First-principles data

Mg2In (Immm); HSE06; minimum optical phonon frequency ω_min at the Γ point (imaginary modes negative) 97.67 1/cm
laitakarite (Bi4Se2S), at 4.5 GPa; rVV10; minimum optical phonon frequency ω_min at the Γ point (imaginary modes negative) 36.04 1/cm
ordered Zn0.25Hg0.75Se (I-42m, #121); GGA-PBEsol; minimum optical phonon frequency ω_min at the Γ point (imaginary modes negative) 23.01 1/cm; κl,avg (300 K) 0.996 W/m·K; κL (⊥ c, 300 K) 1.047 W/m·K; lattice thermal conductivity parallel to c (300 K) 0.893 W/m·K; mean phonon thermal conductivity κph at 300 K, excluding phonon-isotope scattering 0.998 W/m·K
LiGaSeS (I212121, #24); r²SCAN; minimum optical phonon frequency ω_min at the Γ point (imaginary modes negative) 90.69 1/cm; average high-frequency dielectric constant 4.967; direction-averaged n(0) 2.229
Hg2ZnSe3 (P3m1, #156), at 2 GPa; GGA-PBEsol; minimum optical phonon frequency ω_min at the Γ point (imaginary modes negative) 17.29 1/cm
NiSi (Pmmn, #59), +4.5% shear deformation between [010] and [100]; LDA; minimum optical phonon frequency ω_min at the Γ point (imaginary modes negative) 170.3 1/cm
B4PAsSb2 (Pmm2, #25); r²SCAN; minimum optical phonon frequency ω_min at the Γ point (imaginary modes negative) 114.1 1/cm
SrPb2Bi (P4/mmm, #123), under biaxial strain of +0.8% in the (110) plane; PET-OMat-S (machine-learned potential); minimum optical phonon frequency ω_min at the Γ point (imaginary modes negative) 22.32 1/cm
Sr2BaAl (P4mm, #99); SevenNet-0 (machine-learned potential); minimum optical phonon frequency ω_min at the Γ point (imaginary modes negative) 40.97 1/cm
ordered YAl0.5Ga0.5WO6 (P-3, #147), at the lattice parameters of Sc2AlGaW2O12; r²SCAN; minimum optical phonon frequency ω_min at the Γ point (imaginary modes negative) 127.6 1/cm; average high-frequency dielectric constant 4.541; direction-averaged n(0) 2.131; ne − no -0.059
Hg6S5Te (P3m1); r²SCAN; minimum optical phonon frequency ω_min at the Γ point (imaginary modes negative) 12.17 1/cm
Sr2CuInO3S (P4/nmm, #129); MACE-MPA-0 (machine-learned potential); minimum optical phonon frequency ω_min at the Γ point (imaginary modes negative) -69.97 1/cm
ScZrRuRh (F-43m, #216); r²SCAN; minimum optical phonon frequency ω_min at the Γ point (imaginary modes negative) 169.5 1/cm
Ba2IrZnN (P4/mmm, #123), uniaxial strain ε = +1% along [110]; HISS; minimum optical phonon frequency ω_min at the Γ point (imaginary modes negative) 30.80 1/cm
Fr2Tl2I3Br (Pm), +2% uniaxial strain along [001], other dimensions held; r²SCAN; minimum optical phonon frequency ω_min at the Γ point (imaginary modes negative) 12.99 1/cm
Co2Al2PbSi (Imma); GGA-PBEsol; minimum optical phonon frequency ω_min at the Γ point (imaginary modes negative) 67.55 1/cm
TaIr5 (Cmmm, #65), under biaxial strain of +1.5% in the (001) plane; r²SCAN; minimum optical phonon frequency ω_min at the Γ point (imaginary modes negative) 104.3 1/cm
ZnInGaZrN4 (Pm, #6); PET-OMAD-S (machine-learned potential); minimum optical phonon frequency ω_min at the Γ point (imaginary modes negative) 93.73 1/cm
ordered Ga0.8Al0.2P0.8Sb0.2 (Imm2, #44), under biaxial strain of -3% in the (001) plane; MACE-MPA-0 (machine-learned potential); minimum optical phonon frequency ω_min at the Γ point (imaginary modes negative) 62.75 1/cm
ordered NaAgSe0.5Te0.5 (P-6m2, #187); PET-OMAD-S (machine-learned potential); minimum optical phonon frequency ω_min at the Γ point (imaginary modes negative) -42.81 1/cm
TiRuAl2 (F-43m, #216), at 12 GPa; HSE06; minimum optical phonon frequency ω_min at the Γ point (imaginary modes negative) 226.9 1/cm
HfMo2O8 (P-3m1, #164), under biaxial strain of -3.6% in the (0001) plane; HSE06+D3; minimum optical phonon frequency ω_min at the Γ point (imaginary modes negative) -62.29 1/cm
HRhS2 (Pmn21, #31), under biaxial strain of +2% in the (010) plane; r2SCAN+D3(BJ); minimum optical phonon frequency ω_min at the Γ point (imaginary modes negative) 97.39 1/cm
ScV3N4 (Cmmm, #65); GGA-PBEsol; minimum optical phonon frequency ω_min at the Γ point (imaginary modes negative) -132.2 1/cm